Task: estimate the rev-vdW-DF2 result for TiCpCl3 adsorbed on Al-terminated γ-TiAl(110) precovered with 6.6 H per nm² (supercell area of 1.37 nm²) (remark: the layer rearranges into a lower form than its reference).
Answer: adsorbate net charge from Bader charge analysis -1.45 e, ΔΦ_ads 0.13 eV and largest harmonic frequency of the adsorbed species 3162 1/cm

Q: What does r²SCAN+rVV10 give for Si(OEt)4 adsorbed on bare hexagonal La2O3(0001) (coverage 0.83 per nm², intact)?
A: The Q_Bader(adsorbate), net is -0.01 e and the vacuum-level change caused by the adsorbate is -0.14 eV.

Q: What does rev-vdW-DF2 give for SiHI2 adsorbed on Ru/Si-terminated CsCl-type RuSi(110) precovered with 16.5 Ru per nm² (supercell area of 0.97 nm²) (remark: the program warned about an electronic state; an adsorbed state may be short-lived)?
A: The adsorbate net charge from Bader charge analysis is -0.04 e, the ΔΦ_ads is -0.80 eV and the largest harmonic frequency of the adsorbed species is 1957 1/cm.

Q: What does rev-vdW-DF2 give for Al(CH3)F/Pt(111) (remark: a bond is so stretched that an adsorbate may be little more than its pieces; some starts fell apart, so it may be short-lived)?
A: The adsorbate net charge from Bader charge analysis is 1.32 e, the adsorption-induced work function change at a coverage of one adsorbate per 1.29 nm² is -0.06 eV and the largest harmonic frequency of the adsorbed species is 3025 1/cm.

Task: estimate the rev-vdW-DF2 result for Si(CH3)(N(CH3)2) on W(110).
Answer: adsorbate net charge from Bader charge analysis -0.26 e, adsorption-induced work function change at a coverage of one adsorbate per 1.14 nm² -0.76 eV and largest harmonic frequency of the adsorbed species 3019 1/cm

Task: estimate the rev-vdW-DF2 result for MoCl5 adsorbed on Mo(321) precovered with 16.2 B per nm² (1.11 nm² cell) (remark: it may split as it lands; the search may have missed a lower arrangement of the layer).
Answer: adsorbate net charge from Bader charge analysis -1.25 e, ΔΦ_ads 0.73 eV and largest harmonic frequency of the adsorbed species 342 1/cm

Q: What does rev-vdW-DF2 give for Rh(EtCp)(cod) adsorbed on Rh(111) precovered with 5.7 CO per nm² (1.57 nm² cell, cod: 1,5-cyclooctadiene)?
A: The adsorbate net charge from Bader charge analysis is 0.54 e, the ΔΦ_ads is -2.01 eV and the largest harmonic frequency of the adsorbed species is 3132 1/cm.

Q: What does rev-vdW-DF2 give for NO adsorbed on Ir(111) precovered with 2.9 CH2CHCH2 per nm² (1.03 nm² cell)?
A: The adsorbate net charge from Bader charge analysis is -0.68 e, the ΔΦ_ads is 0.27 eV and the largest harmonic frequency of the adsorbed species is 1339 1/cm.

Task: estimate the rev-vdW-DF2 result for Si2Cl6 on NbSi2(10-12) with Si termination and an Cl precoverage of 7.8 per nm² (supercell area of 1.53 nm²) (remark: the surface itself rearranges; the layer rearranges into a lower form than its reference).
Answer: adsorbate net charge from Bader charge analysis 0.01 e, ΔΦ_ads -0.06 eV and largest harmonic frequency of the adsorbed species 591 1/cm

Q: What does rev-vdW-DF2 give for CCHCHC adsorbed on Al/Ru-terminated RuAl(110)?
A: The adsorbate net charge from Bader charge analysis is -1.42 e, the adsorption-induced work function change at a coverage of one adsorbate per 1.01 nm² is -0.29 eV and the largest harmonic frequency of the adsorbed species is 3048 1/cm.

Task: estimate the r²SCAN+rVV10 result for HCOOH adsorbed on bare bixbyite In2O3(111) (coverage 0.56 per nm², intact) (remark: at best metastable, as a reacted form is lower in r2SCAN+rVV10; a bond of the surface opens).
Answer: Q_Bader(adsorbate), net -0.12 e and vacuum-level change caused by the adsorbate 0.12 eV

Q: What does rev-vdW-DF2 give for Ni(CH3CH(CH2)CH3)(tmeda)Cl adsorbed on Al-terminated NiAl(100) (tmeda: tetramethylethylenediamine) (remark: some starts fell apart, so it may be short-lived)?
A: The adsorbate net charge from Bader charge analysis is -1.34 e, the adsorption-induced work function change at a coverage of one adsorbate per 1.49 nm² is -1.16 eV and the largest harmonic frequency of the adsorbed species is 3142 1/cm.

Q: What does rev-vdW-DF2 give for the SiH3/CoSi(100) adsorption system (Co/Si-terminated, 3.4 CO/nm² preadsorbed) (supercell area of 1.17 nm²)?
A: The adsorbate net charge from Bader charge analysis is 0.09 e, the ΔΦ_ads is -0.07 eV and the largest harmonic frequency of the adsorbed species is 2109 1/cm.

Q: What does r²SCAN+rVV10 give for SiH3(NiPr2) adsorbed on a free monolayer of WS2 (coverage 0.72 per nm², intact)?
A: The Q_Bader(adsorbate), net is -0.01 e and the vacuum-level change caused by the adsorbate is 0.25 eV.

Q: What does r²SCAN+rVV10 give for atomic N on the bare (110) face of rutile GeO2 (surface coverage 0.93 /nm²)?
A: The Q_Bader(adsorbate), net is -0.23 e, the vacuum-level change caused by the adsorbate is 0.06 eV and the absolute value of the Hirshfeld magnetic moment on the adsorbate is 0.82 μ_B.

Task: estimate the rev-vdW-DF2 result for SiHCl2 adsorbate on tetragonal MoSi2(112) (Si termination) precovered with PF3 at 4.0 nm⁻² (supercell area of 1.24 nm²) (remark: an adsorbed state may be short-lived; the layer has a lower arrangement that the search missed; the search may have missed a lower arrangement of the layer).
Answer: adsorbate net charge from Bader charge analysis -0.16 e, ΔΦ_ads 0.17 eV and largest harmonic frequency of the adsorbed species 2117 1/cm

Task: estimate the r²SCAN+rVV10 result for XeF2 on unpassivated In0.5Ga0.5As(110) (adsorbed without dissociation, 0.69/nm²) (remark: the alloy is an ordered stand-in; at best metastable, as a reacted form is lower in r2SCAN+rVV10).
Answer: Q_Bader(adsorbate), net -0.10 e and vacuum-level change caused by the adsorbate -0.13 eV

Q: What does r²SCAN+rVV10 give for SiH2Cl2 adsorbed on AlN(0001), with OH on three in four of the top Al atoms and H2O on the rest (coverage 1.00 per nm², intact) (remark: the slab has an unscreened polarization field; the surface is metastable, as it has a lower form; at best metastable, as a reacted form is lower in r2SCAN+rVV10; a bond of the surface opens)?
A: The Q_Bader(adsorbate), net is 0.08 e and the vacuum-level change caused by the adsorbate is 1.11 eV.

Task: estimate the r²SCAN+rVV10 result for Me2Si(NMe2)2/bare Pd(111) (adsorbed without dissociation, 0.95/nm²).
Answer: Q_Bader(adsorbate), net 0.21 e and change in work function on adsorption (ΔΦ) -1.87 eV

Task: estimate the rev-vdW-DF2 result for H2 adsorbed on Si-terminated IrSi(011) (axes b < a < c) precovered with 7.6 Si per nm² (1.57 nm² cell).
Answer: adsorbate net charge from Bader charge analysis -0.02 e, ΔΦ_ads 0.00 eV and largest harmonic frequency of the adsorbed species 4237 1/cm

Task: estimate the rev-vdW-DF2 result for Ti(CH3)2* on TiSi2(131) (C54 phase, Si/Ti termination, cell with a < b < c).
Answer: adsorbate net charge from Bader charge analysis 0.18 e, adsorption-induced work function change at a coverage of one adsorbate per 1.11 nm² -0.52 eV and largest harmonic frequency of the adsorbed species 2957 1/cm

Q: What does rev-vdW-DF2 give for CH2CHC adsorbed on Al/Cu-terminated η2-CuAl(001) (axes b < c < a)?
A: The adsorbate net charge from Bader charge analysis is -2.04 e, the adsorption-induced work function change at a coverage of one adsorbate per 1.23 nm² is 0.06 eV and the largest harmonic frequency of the adsorbed species is 2965 1/cm.

Q: What does r²SCAN+rVV10 give for MoO2Cl2 adsorbed on germanium (100)-(2×1) with one SH and one H on every dimer, the SH groups lined up on the same side of the row (adsorbed without dissociation, 0.78/nm²)?
A: The Q_Bader(adsorbate), net is -0.22 e and the vacuum-level change caused by the adsorbate is 0.33 eV.

Task: estimate the rev-vdW-DF2 result for Ni(iPr-dad)2 adsorbed on Ni/Si-terminated NiSi(111) precovered with 7.8 Ni per nm² (1.54 nm² cell, iPr-dad: 1,4-diisopropyl-1,4-diazabutadiene).
Answer: adsorbate net charge from Bader charge analysis -0.28 e, ΔΦ_ads -1.13 eV and largest harmonic frequency of the adsorbed species 3065 1/cm